First-principles data

When the gas-phase reaction InEt2(hmds) + NH3 → InEt2(NH2) + SiMe3(NHSiMe3) (hmds: bis(trimethylsilyl)amido) is calculated with transition-state theory on PBE0-D3(BJ) (remark: not checked against measurements; the saddle lies below the separated products; the barrier from the reactants' complex may be much higher), the log10 of the pseudo-first-order rate constant in s⁻¹ at 100 Pa of co-reactant and 200 °C is 1.7, the log10 of the pseudo-first-order rate constant in s⁻¹ at 100 Pa of co-reactant and 300 °C is 1.8 and the log10 of the pseudo-first-order rate constant in s⁻¹ at 100 Pa of co-reactant and 400 °C is 1.8.
We ran transition-state theory on r²SCAN-D4//PBE0-D3(BJ) on the gas-phase reaction W(OEt)6 + H2O → W(OH)(OEt)5 + EtOH (remark: not checked against measurements; the barrier from the reactants' complex may be much higher) and found that its log10 of the pseudo-first-order rate constant in s⁻¹ at 100 Pa of co-reactant and 200 °C is -5.4, its log10 of the pseudo-first-order rate constant in s⁻¹ at 100 Pa of co-reactant and 300 °C is -4.3 and its log10 of the pseudo-first-order rate constant in s⁻¹ at 100 Pa of co-reactant and 400 °C is -3.5.
When the gas-phase reaction InMe2(OiPr) + HF → InMeF(OiPr) + CH4 is calculated with transition-state theory on ωB97M-V//PBE0-D3(BJ) (remark: not checked against measurements; the barrier from the reactants' complex may be much higher), the log10 of the pseudo-first-order rate constant in s⁻¹ at 100 Pa of co-reactant and 200 °C is -0.1, the log10 of the pseudo-first-order rate constant in s⁻¹ at 100 Pa of co-reactant and 300 °C is 0.4 and the log10 of the pseudo-first-order rate constant in s⁻¹ at 100 Pa of co-reactant and 400 °C is 0.7.
We ran transition-state theory on CCSD(T)//PBE0-D3(BJ) on the gas-phase reaction Rh(C5Me5)(CO)2 + NH3 → Rh(NH2)(CO)2 + C5Me5H (remark: not checked against measurements; the saddle lies below the separated products; the barrier from the reactants' complex may be much higher) and found that its log10 of the pseudo-first-order rate constant in s⁻¹ at 100 Pa of co-reactant and 200 °C is -14.8, its log10 of the pseudo-first-order rate constant in s⁻¹ at 100 Pa of co-reactant and 300 °C is -11.9 and its log10 of the pseudo-first-order rate constant in s⁻¹ at 100 Pa of co-reactant and 400 °C is -9.8.
When the gas-phase reaction SiH3Cl + HF → SiH3F + HCl is calculated with transition-state theory on CCSD(T)//PBE0-D3(BJ) (remark: not checked against measurements; the barrier from the reactants' complex may be much higher), the log10 of the pseudo-first-order rate constant in s⁻¹ at 100 Pa of co-reactant and 200 °C is -9.2, the log10 of the pseudo-first-order rate constant in s⁻¹ at 100 Pa of co-reactant and 300 °C is -6.9 and the log10 of the pseudo-first-order rate constant in s⁻¹ at 100 Pa of co-reactant and 400 °C is -5.3.
We ran transition-state theory on ωB97M-V//PBE0-D3(BJ) on the gas-phase reaction TaH5 + HF → TaH4F + H2 (remark: not checked against measurements; the reactants first form a complex; the barrier from the reactants' complex may be much higher; at the collision or kT/h limit) and found that its log10 of the pseudo-first-order rate constant in s⁻¹ at 100 Pa of co-reactant and 200 °C is 7.0.
When the gas-phase reaction Ga(NEt2)3 + NH3 → Ga(NH2)(NEt2)2 + HNEt2 is calculated with transition-state theory on r²SCAN-D4//PBE0-D3(BJ) (remark: not checked against measurements; the saddle lies below the separated products; the reactants first form a complex; the barrier from the reactants' complex may be much higher), the log10 of the pseudo-first-order rate constant in s⁻¹ at 100 Pa of co-reactant and 200 °C is 3.0, the log10 of the pseudo-first-order rate constant in s⁻¹ at 100 Pa of co-reactant and 300 °C is 2.8 and the log10 of the pseudo-first-order rate constant in s⁻¹ at 100 Pa of co-reactant and 400 °C is 2.6.
We ran transition-state theory on PBE0-D3(BJ) on the gas-phase reaction Ni(MeCp)2 + H2O → Ni(MeCp)(OH) + MeCpH (remark: not checked against measurements; the saddle lies below the separated products; the barrier from the reactants' complex may be much higher) and found that its log10 of the pseudo-first-order rate constant in s⁻¹ at 100 Pa of co-reactant and 200 °C is -7.9, its log10 of the pseudo-first-order rate constant in s⁻¹ at 100 Pa of co-reactant and 300 °C is -6.1 and its log10 of the pseudo-first-order rate constant in s⁻¹ at 100 Pa of co-reactant and 400 °C is -4.8.
When the gas-phase reaction Sc(OMe)3 + NH3 → Sc(NH2)(OMe)2 + MeOH is calculated with transition-state theory on CCSD(T)//PBE0-D3(BJ) (remark: not checked against measurements; the saddle lies below the separated products; the reactants first form a complex; the barrier from the reactants' complex may be much higher), the log10 of the pseudo-first-order rate constant in s⁻¹ at 100 Pa of co-reactant and 200 °C is -0.5, the log10 of the pseudo-first-order rate constant in s⁻¹ at 100 Pa of co-reactant and 300 °C is 1.0 and the log10 of the pseudo-first-order rate constant in s⁻¹ at 100 Pa of co-reactant and 400 °C is 2.0.
We ran transition-state theory on r²SCAN-D4//PBE0-D3(BJ) on the gas-phase reaction SiH3(NsBu2) + HF → SiH3F + HNsBu2 (remark: not checked against measurements; the barrier from the reactants' complex may be much higher) and found that its log10 of the pseudo-first-order rate constant in s⁻¹ at 100 Pa of co-reactant and 200 °C is 1.9, its log10 of the pseudo-first-order rate constant in s⁻¹ at 100 Pa of co-reactant and 300 °C is 1.9 and its log10 of the pseudo-first-order rate constant in s⁻¹ at 100 Pa of co-reactant and 400 °C is 1.9.
When the gas-phase reaction SiHMe(OEt)2 + HF → SiHMeF(OEt) + EtOH is calculated with transition-state theory on r²SCAN-D4//PBE0-D3(BJ) (remark: not checked against measurements; the barrier from the reactants' complex may be much higher), the log10 of the pseudo-first-order rate constant in s⁻¹ at 100 Pa of co-reactant and 200 °C is -2.1, the log10 of the pseudo-first-order rate constant in s⁻¹ at 100 Pa of co-reactant and 300 °C is -1.4 and the log10 of the pseudo-first-order rate constant in s⁻¹ at 100 Pa of co-reactant and 400 °C is -0.9.
We ran transition-state theory on ωB97M-V//PBE0-D3(BJ) on the gas-phase reaction Ge(dmamp)2 + H2O → Ge(OH)(dmamp) + Hdmamp (dmamp: 1-dimethylamino-2-methyl-2-propoxo) (remark: not checked against measurements; the barrier from the reactants' complex may be much higher) and found that its log10 of the pseudo-first-order rate constant in s⁻¹ at 100 Pa of co-reactant and 200 °C is -4.6, its log10 of the pseudo-first-order rate constant in s⁻¹ at 100 Pa of co-reactant and 300 °C is -3.5 and its log10 of the pseudo-first-order rate constant in s⁻¹ at 100 Pa of co-reactant and 400 °C is -2.7.
When the gas-phase reaction PH2(tBu) + HF → PH2F + isobutane is calculated with transition-state theory on ωB97M(2)//PBE0-D3(BJ) (remark: not checked against measurements; the barrier from the reactants' complex may be much higher), the log10 of the pseudo-first-order rate constant in s⁻¹ at 100 Pa of co-reactant and 200 °C is -26.4, the log10 of the pseudo-first-order rate constant in s⁻¹ at 100 Pa of co-reactant and 300 °C is -21.2 and the log10 of the pseudo-first-order rate constant in s⁻¹ at 100 Pa of co-reactant and 400 °C is -17.6.
We ran transition-state theory on ωB97M-V//PBE0-D3(BJ) on the gas-phase reaction Ti(C5Me5)(OMe)3 + HF → Ti(C5Me5)F(OMe)2 + MeOH (remark: not checked against measurements; the reactants first form a complex; the barrier from the reactants' complex may be much higher) and found that its log10 of the pseudo-first-order rate constant in s⁻¹ at 100 Pa of co-reactant and 200 °C is 4.4, its log10 of the pseudo-first-order rate constant in s⁻¹ at 100 Pa of co-reactant and 300 °C is 4.0 and its log10 of the pseudo-first-order rate constant in s⁻¹ at 100 Pa of co-reactant and 400 °C is 3.7.
We ran transition-state theory on ωB97M(2)//ωB97M-V on the gas-phase reaction AlHMe2 + HF → AlMe2F + H2 (remark: not checked against measurements; the reactants first form a complex; the barrier from the reactants' complex may be much higher) and found that its log10 of the pseudo-first-order rate constant in s⁻¹ at 100 Pa of co-reactant and 200 °C is 6.5, its log10 of the pseudo-first-order rate constant in s⁻¹ at 100 Pa of co-reactant and 300 °C is 5.9 and its log10 of the pseudo-first-order rate constant in s⁻¹ at 100 Pa of co-reactant and 400 °C is 5.4.
We ran transition-state theory on ωB97M-V//PBE0-D3(BJ) on the gas-phase reaction Ta(OEt)5 + H2O → Ta(OH)(OEt)4 + EtOH (remark: not checked against measurements; the saddle lies below the separated products; the reactants first form a complex; the barrier from the reactants' complex may be much higher) and found that its log10 of the pseudo-first-order rate constant in s⁻¹ at 100 Pa of co-reactant and 200 °C is 3.2, its log10 of the pseudo-first-order rate constant in s⁻¹ at 100 Pa of co-reactant and 300 °C is 2.9 and its log10 of the pseudo-first-order rate constant in s⁻¹ at 100 Pa of co-reactant and 400 °C is 2.8.